Calculated properties

compound & space group & case & expt. & method & remark & result \\
\hline
rhombohedral sodium lanthanum iron oxide (NaLa$_2$FeO$_6$) & R$\bar{3}$ & - & - & mBEEF & - & calculated largest spacing between adjacent energy levels near the Fermi level 1.200 eV; calculated energy gap between occupied and unoccupied states 1.200 eV \\
2H-CuScO$_2$ & - & P on the O site (P$_{\mathrm{O}}$), 1 in every 16 substituted & undoped CuScO2 (phase not stated): optical gap 3.3 eV & HSE & - & calculated largest spacing between adjacent energy levels near the Fermi level 2.282 eV; net spin magnetization integrated over the cell 1 μB; maximum spin magnetic moment on a single atom 0.288 μB \\
hexagonal calcium indium nitride (Ca$_3$InN$_3$) & P6$_3$/m & neutral Ca vacancy (V$_{\mathrm{Ca}}$), 28-site supercell & - & HSE & doubtful & calculated largest spacing between adjacent energy levels near the Fermi level 0.820 eV \\
Cd5HgSe6 & Cm & As substituting for Se (site 4 of 6), 1 in 18 & - & HISS & doubtful & calculated largest spacing between adjacent energy levels near the Fermi level 0.718 eV \\
rhombohedral Zn$_4$Mg$_3$S$_5$Se$_2$ & R3m & Br on the Se site (Br$_{\mathrm{Se}}$) (next to 4 Mg), 1 in every 6 substituted & - & HSE & doubtful: the k-mesh, or the interpolation on it, may be too coarse & calculated largest spacing between adjacent energy levels near the Fermi level 2.251 eV \\
rhombohedral In$_2$B$_{25}$P$_{27}$ & R3m & pair in the far arrangement & - & DFT-LDA & - & calculated largest spacing between adjacent energy levels near the Fermi level 0.798 eV; calculated energy gap between occupied and unoccupied states 0.798 eV \\
triclinic AsNbO$_4$ & P$\bar{1}$ & neutral Nb self-interstitial (Nb$_{\mathrm{i}}$), 36-site supercell & - & DD-r2SCANH & doubtful & calculated largest spacing between adjacent energy levels near the Fermi level 2.344 eV \\
monoclinic Ge$_6$S$_3$Se$_2$Te & Cm & neutral S on the Se site (S$_{\mathrm{Se}}$) (site 2 of 2), 36-site supercell & - & HSE & - & calculated largest spacing between adjacent energy levels near the Fermi level 0.672 eV; calculated energy gap between occupied and unoccupied states 0.672 eV \\
CsCrP2S7 & C2 & As substituting for S (site 1 of 4), 1 in 28 & - & r2SCAN+rVV10 & - & calculated largest spacing between adjacent energy levels near the Fermi level 1.004 eV; calculated energy gap between occupied and unoccupied states 0.841 eV \\
KNiAu3C6N6 & P312 & neutral H interstitial, 34-atom cell & - & DD-r2SCANH & doubtful & calculated largest spacing between adjacent energy levels near the Fermi level 1.251 eV \\
rhombohedral aluminum germanide (Al$_6$Ge$_5$) & R$\bar{3}$c & Zn on the Ge site (Zn$_{\mathrm{Ge}}$) (4-fold site), 1 in every 30 substituted & - & HSE & doubtful & calculated largest spacing between adjacent energy levels near the Fermi level 0.279 eV \\
pyrite-type GeN$_2$ & - & Be on the Ge site (Be$_{\mathrm{Ge}}$), 1 in every 16 substituted & - & MS0 & - & calculated largest spacing between adjacent energy levels near the Fermi level 2.824 eV; calculated energy gap between occupied and unoccupied states 0.000 eV \\
orthorhombic ordered Si$_{0.5}$Ge$_{0.5}$ & Pmmn & neutral Si on the Ge site (Si$_{\mathrm{Ge}}$), 32-site supercell & Si0.5Ge0.5 (alloy, amorphous): optical gap 1.43 eV (film, hydrogenated a-Si,Ge:H, about 50 at.% Ge, magnetron sputtered, Tauc plot) & HSE & - & calculated largest spacing between adjacent energy levels near the Fermi level 0.756 eV; calculated energy gap between occupied and unoccupied states 0.756 eV \\
Ga3Al3N4P2 & P-4m2 & neutral N-on-P antisite, 48-atom cell & - & r²SCAN & - & calculated largest spacing between adjacent energy levels near the Fermi level 0.406 eV; calculated energy gap between occupied and unoccupied states 0.406 eV \\
monoclinic tungsten tetrachloride & C2/m & - & - & B3LYP & doubtful & calculated largest spacing between adjacent energy levels near the Fermi level 1.536 eV \\
K$_{2}$NaBP$_{2}$ & #12 & Rb-on-K substitution (6-fold site), sublattice concentration 1/12 & - & HSE & - & calculated largest spacing between adjacent energy levels near the Fermi level 2.453 eV; calculated energy gap between occupied and unoccupied states 2.453 eV \\